1. reaction Ir(cod)(Cp)* + H* → Ir(cod)* + CpH* on Ir(111), cod: 1,5-cyclooctadiene: optB88-vdW//rev-vdW-DF2 (remark: this method puts whole depositions too far uphill) reaction energy at infinite separation of the adsorbed species -2.50 eV